DFT results

tetragonal Al2BiAs [I-42d] | DD-r²SCANH with spin-orbit coupling | offset of the lowest direct gap above the band gap computed with DD-r²SCANH: 0.00 eV
triclinic VSi2O6 [P-1] | r²SCAN+U | mean atomic volume: 11.3 Å³/atom
rhombohedral Cd2In2Se5 [R3m] | r²SCAN+U+rVV10 | exfoliation energy normalised by in-plane area: 33.2 meV/Å^2 | non-dispersion part of the exfoliation energy: 18.1 meV/Å^2
BaSrZnTeO6 [F-43m], (111) surface, against: water | band alignment (HSE06, as a correction to r²SCAN+rVV10) (remark: from the mean of two faces 0.5 eV apart; about 1.1 eV less on a face of like energy; the crystal distorts in a learned potential) | HSE06 limiting driving force for water splitting at pH 7 on the most stable surface: 0.71 eV